Crystal  Space group  Case  Method  Result  experiment
Re₂MoO₉  Cmmm  -  DFT (PBE)  volumetric mass density 5.621 g cm⁻³; cell parameter a 7.397 angstrom; b 12.88 angstrom; cell parameter along the c axis 3.798 angstrom; average Re-site bond length (6 nearest neighbors) 1.898 angstrom  -
SrAl₂TiO₆  I4̄2m  -  DFT (PBEsol)  volumetric mass density 4.810 g cm⁻³; avg. NN distance rNN 1.958 angstrom; cell parameter a 5.184 angstrom; cell parameter along the c axis 7.333 angstrom; average Ti-site bond length (4 nearest neighbors) 1.989 angstrom  -
W2Ti2S7Se  Pm  -  PBE+D3(BJ)  volumetric mass density 5.843 g cm⁻³; avg. NN distance rNN 2.414 angstrom; cell parameter a 5.655 angstrom; b 3.216 angstrom; cell parameter along the c axis 11.98 angstrom; cell angle beta (conventional cell) 90.03 deg  -
MoGe  P2₁3  +1% biaxial strain in the (001) plane  DFT (PBE)  volumetric mass density 8.832 g cm⁻³; avg. NN distance rNN 2.516 angstrom; d_min(Ge–first shell) 2.516 angstrom; maximum distance from Ge to its first-shell neighbors 3.118 angstrom; strain perpendicular to the (001) plane -0.606 %  -
Al₂B₃N₅  R3m  -  DFT (PBEsol)  volumetric mass density 3.386 g cm⁻³; avg. NN distance rNN 1.622 angstrom; cell parameter a 2.783 angstrom; cell parameter along the c axis 34.30 angstrom; average Al-site bond length (4 nearest neighbors) 1.805 angstrom  -
Mg4CaO5  Immm  -  DFT-LDA  volumetric mass density 3.643 g cm⁻³; avg. NN distance rNN 2.086 angstrom; cell parameter a 3.008 angstrom; b 4.343 angstrom; cell parameter along the c axis 15.16 angstrom; average Ca-site bond length (6 nearest neighbors) 2.231 angstrom  -
AlIn2N3  P-6m2  -  PBE+D3(BJ)  volumetric mass density 4.566 g cm⁻³; avg. NN distance rNN 1.995 angstrom; cell parameter a 3.449 angstrom; cell parameter along the c axis 21.09 angstrom; average In-site bond length (3 nearest neighbors) 1.997 angstrom  -
Ga₅Al₃S₈  P3m1  -  PBE+D3(BJ)  volumetric mass density 3.334 g cm⁻³; avg. NN distance rNN 2.329 angstrom; cell parameter a 3.571 angstrom; cell parameter along the c axis 30.95 angstrom; average S-site bond length (3 nearest neighbors) 2.329 angstrom  -
BaCaTi₂O₆  Fm3̄m  +2% biaxial strain in the (110) plane  DFT (PBEsol)  volumetric mass density 4.990 g cm⁻³; avg. NN distance rNN 2.123 angstrom; d_min(Ca–first shell) 2.730 angstrom; maximum distance from Ca to its first-shell neighbors 2.820 angstrom; strain perpendicular to the (110) plane -1.244 %  -
Pt₃In₃Sn₂  Pm  -  DFT (PBEsol)  volumetric mass density 11.82 g cm⁻³; avg. NN distance rNN 2.708 angstrom; cell parameter a 6.222 angstrom; b 3.855 angstrom; cell parameter along the c axis 6.851 angstrom; cell angle beta (conventional cell) 93.93 deg  -
CoMn  Pm3̄m  -  DFT (PBEsol)  volumetric mass density 8.531 g cm⁻³; avg. NN distance rNN 2.433 angstrom; cell parameter a 2.809 angstrom; average Mn-site bond length (8 nearest neighbors) 2.433 angstrom  -
wurtzite zinc sulphide  -  -  DFT (PBE)  volumetric mass density 4.010 g cm⁻³; avg. NN distance rNN 2.357 angstrom; cell parameter a 3.845 angstrom; cell parameter along the c axis 6.304 angstrom; average Zn-site bond length (4 nearest neighbors) 2.358 angstrom  density 4.09 g/cm³ (wurtzite 2H, X-ray density), a = 3.81, c = 6.24 Å (wurtzite 2H)